Task: estimate the LAK on r2SCAN geometries result for a Zn atom (bonded to 4 O at 1.91 to 2.01 Å) (the lower in coupling of 2 such) in a-InGaZnO₄ obtained at a quenching rate of 3 K ps⁻¹ (non-defective cell, melt-quench realization 8) (remark: such values missed their lab check; a learned potential made the glass).
Answer: quadrupole coupling C_Q of ⁶⁷Zn -18.5 MHz

Task: estimate the r2SCAN+rVV10//rev-vdW-DF2 result for amidine formation on Ir(111) via Me-amd(ad) + HCOOH(ad) → HMe-amd(ad) + HCOO(ad) (HMe-amd: N,N'-dimethylacetamidine, Me-amd: N,N'-dimethylacetamidinate) (remark: not checked against measurements).
Answer: reaction energy (each species adsorbed separately) -0.61 eV

Q: What does LAK + Boltzmann transport with a constant relaxation time give for La₂CCl [R3̄m, #166] (after r2SCAN structural relaxation) (remark: the same calculation in r2SCAN missed its lab check on Hall coefficients for a constant mean free path; so anisotropic that a polycrystal's value can lie far from the mean)?
A: The ordinary weak-field Hall coefficient at 295 K (negative if electron-like) (field along a) is -5.35 ×10⁻¹⁰ m³/C, the ordinary weak-field Hall coefficient at 295 K (negative if electron-like) (field along c) is -4.30 ×10⁻¹⁰ m³/C and the ordinary weak-field Hall coefficient at 295 K (negative if electron-like) (averaged over directions) is -5.00 ×10⁻¹⁰ m³/C.

Q: What does transition-state theory on optB88-vdW//r2SCAN+rVV10 (no better than guessing on published processes) give for the initial uptake of (cyclopentadienyl)tris(dimethylamido)hafnium after the inhibitor acetic acid (100 Pa; a full layer wherever it stays) on bare copper(111) versus amorphous SiO₂, OH coverage 4.1 nm⁻² (precursor partial pressure 10 Pa) (remark: r2SCAN+rVV10 missed its lab check on sticking probabilities; first steps on ideal surfaces, not a film's selectivity; one patch of a glass that a learned potential made; the slab has a lower form; this approach missed its lab check on selectivity; uptake on Cu(111) is rough; uptake on SiO2 may be too low)?
A: The log10 of the uptake rate on Cu(111) over that on SiO2 (150 °C) is -18.5.